Computed values

crystal	space group	system	functional	remark	result
KNaLaTaO5	P4/nmm	-	HSE	-	a 5.800 Å; c-axis length 8.322 Å
barium palladium copper silicide (BaPdCuSi)	R3m	-	r²SCAN	-	a 4.254 Å; c-axis length 17.00 Å; density 6.273 g/cc; mean distance to the closest neighbouring atom 2.665 Å; minimum interatomic distance 2.488 Å
Y7Co2Te2	Imm2	P substituting for Te (8-fold site), 1 in 6	r²SCAN	-	a 3.870 Å; cell length b 15.49 Å; c-axis length 9.491 Å; mean dopant-site bond length (CN = 8) 3.034 Å; change in average atomic volume -1.734 %
Ti4N	Pm-3m	-	r²SCAN	-	a 4.158 Å
calcium scandium nickel oxide (CaSc4NiO8)	R3m	substitutional Cl on the O site (next to 1 Ni and 3 Sc), 1 in 16	r²SCAN	-	a 6.399 Å; c-axis length 15.43 Å; mean dopant-site bond length (CN = 4) 2.586 Å; change in average atomic volume 3.780 %
enargite-type copper thiophosphate	-	substitutional Se on the S site (site 1 of 3), 1 in 16	r²SCAN	-	a 7.238 Å; cell length b 6.325 Å; c-axis length 6.057 Å; mean dopant-site bond length (CN = 4) 2.355 Å; change in average atomic volume 1.123 %
indium gallium antimonide (In2GaSb3)	P21	substitutional Cd on the Ga site, 1 in 4	r²SCAN	-	a 4.518 Å; cell length b 7.514 Å; c-axis length 12.01 Å; mean dopant-site bond length (CN = 4) 2.781 Å; change in average atomic volume 1.181 %
CaThI6	R-3	-	r²SCAN	-	a 7.681 Å; c-axis length 21.25 Å
VMoPt4Si6	Pm	-	r²SCAN	-	a 5.466 Å; cell length b 3.480 Å; c-axis length 9.141 Å
Ga4Al2AsSb5	P1	substitutional B on the Ga site (site 2 of 4), 1 in 12	r²SCAN	-	a 4.261 Å; cell length b 8.523 Å; c-axis length 9.516 Å; mean dopant-site bond length (CN = 4) 2.298 Å; change in average atomic volume -2.372 %
Ti4VCrN6	C2/m	-	r²SCAN	-	a 15.35 Å; cell length b 2.979 Å; c-axis length 5.203 Å
SbAsTe3	Pnma	-	HSE06+D3	-	a 10.22 Å; cell length b 4.103 Å; c-axis length 14.79 Å; density 6.207 g/cc; mean distance to the closest neighbouring atom 2.800 Å; average interlayer spacing 7.394 Å
HgZn5Se3Te3	P3m1	substitutional S on the Se site (site 2 of 3), 1 in 12	r²SCAN	-	a 4.211 Å; c-axis length 20.76 Å; mean dopant-site bond length (CN = 4) 2.432 Å; change in average atomic volume -0.537 %
rhodium indium selenide (Rh4InSe8)	I-4m2	substitutional S on the Se site (4-fold site), 1 in 16	r²SCAN	-	a 7.460 Å; c-axis length 10.57 Å; mean dopant-site bond length (CN = 4) 2.470 Å; change in average atomic volume -1.289 %
ScGaAl2O6	P-3m1	Cl substituting for O (next to 1 Al and 3 Ga), 16.7% Cl	r²SCAN	-	a 3.232 Å; c-axis length 13.00 Å; mean dopant-site bond length (CN = 4) 2.704 Å; change in average atomic volume 18.15 %
MgCo6P4	P-6m2	Cl substituting for P (9-fold site), 1 in 12	r²SCAN	-	a 6.513 Å; c-axis length 3.352 Å; mean dopant-site bond length (CN = 9) 2.289 Å; change in average atomic volume 0.781 %
Sc6InAl5 intermetallic	C2/m	-	r²SCAN	-	a 8.342 Å; cell length b 14.43 Å; c-axis length 4.814 Å
TiCo4Au intermetallic	F-43m	-	r²SCAN	doubtful	a 6.728 Å
hafnium tantalum vanadium carbide (Hf2Ta2V3C7)	R-3m	substitutional Zr on the Ta site, 25% Zr	r²SCAN	-	a 3.127 Å; c-axis length 53.02 Å; mean dopant-site bond length (CN = 6) 2.291 Å; change in average atomic volume 1.200 %
Cu2HgSnS2Te2	Fmm2	In substituting for Hg, 1 in 4	r²SCAN	-	a 8.506 Å; cell length b 8.364 Å; c-axis length 11.60 Å; mean dopant-site bond length (CN = 4) 2.665 Å; change in average atomic volume 0.641 %
CsLiMgS2	C2/m	-	r²SCAN	-	a 13.38 Å; cell length b 4.138 Å; c-axis length 10.43 Å
TiGeO4	Pmc21	-	GGA-PBEsol	-	a 3.666 Å; cell length b 8.571 Å; c-axis length 5.124 Å
Mg3N2	Ia-3	Be substituting for Mg, 1 in 24	r²SCAN	-	a 9.884 Å; change in average atomic volume -1.459 %
Cs2TeCl4Br2	I4/mmm	-	HSE	-	a 7.773 Å; c-axis length 10.77 Å; density 3.546 g/cc; mean distance to the closest neighbouring atom 2.871 Å; minimum interatomic distance 2.544 Å